Within HSE, an O vacancy near the interface of HfO2/SiO2 on Si(001) (0.1 Å into the amorphous HfO2 from interface 2, the first interface of SiO2 with HfO2, at a site bonded to 2 Hf + 1 Si) (remark: one site in one model; the glass itself may hold the carrier; a nearby site is lower; a lower state of another sort isn't counted; the defect moves or rebonds away from this site; includes a wider rearrangement of the stack; not converged with the cell's size; a lower structure may be missing; this method missed its lab check) is found to have a transition level above valence band of Si (+2/0) of 0.96 eV, a transition level below conduction band of Si (+2/0) of 0.16 eV, a transition level above valence band of amorphous SiO2 (+2/0) of 4.47 eV, a transition level below conduction band of amorphous SiO2 (+2/0) of 3.00 eV, a transition level above valence band of amorphous HfO2 (+2/0) of 4.16 eV and a transition level below conduction band of amorphous HfO2 (+2/0) of 1.39 eV.
a missing Si atom close to the HfO2/Si(001) heterointerface (Si side of interface 1 (upper Si(001) face adjoining HfO2), depth 8.5 Å, site with 4 Si neighbors) was studied in HSE (remark: one site in one model; the defect moves or rebonds away from this site; not converged with the cell's size; this method missed its lab check), where its transition level above valence band of Si (0/-1) equals 0.63 eV, its transition level below conduction band of Si (0/-1) equals 0.50 eV, its transition level above valence band of amorphous HfO2 (0/-1) equals 2.90 eV, its transition level below conduction band of amorphous HfO2 (0/-1) equals 2.66 eV, its transition level above valence band of Si (-1/-2) equals 1.03 eV and its transition level below conduction band of Si (-1/-2) equals 0.10 eV.
a Si vacancy near the interface of SiO2 on Si(001) (model 3) (8.8 Å into the Si from interface 2, at a site bonded to 4 Si) was studied in HSE (remark: one site in one model; the defect moves or rebonds away from this site; this method missed its lab check), where its transition level above valence band of Si (0/-1) equals 0.74 eV, its transition level below conduction band of Si (0/-1) equals 0.39 eV, its transition level above valence band of amorphous SiO2 (0/-1) equals 4.90 eV and its transition level below conduction band of amorphous SiO2 (0/-1) equals 2.57 eV.
Within TASK, Si3N4/Si(001) interface with a nearby nitrogen vacancy (at a depth of 2.4 Å in amorphous Si3N4 from interface 1, 3-fold coordinated by Si) (remark: one site in one model; one charge is only metastable; includes a wider rearrangement of the stack; not converged with the cell's size; the same calculation in HSE06 missed its lab check) is found to have a transition level above valence band of Si (+1/0) of 1.16 eV.
Within r²SCAN, a Si dangling bond (backed by two Si and one O) with P in place of the Si near the interface of Al2O3 on Si(001) (0.6 Å below the upper Al2O3/Si(001) interface (interface 1), in the Si) (remark: one site in one model; the defect moves or rebonds away from this site; the same calculation in HSE06 missed its lab check) is found to have a transition level above valence band of Si (-1/-2) of 0.43 eV.
Within TASK, Si4O5N2/Si(001) interface with a nearby nitrogen vacancy (at a depth of 0.1 Å in amorphous Si4O5N2 from interface 2, 3-fold coordinated by Si) (remark: one site in one model; the defect moves or rebonds away from this site; includes a wider rearrangement of the stack; the same calculation in HSE06 missed its lab check) is found to have a transition level above valence band of Si (+1/-1) of 0.61 eV.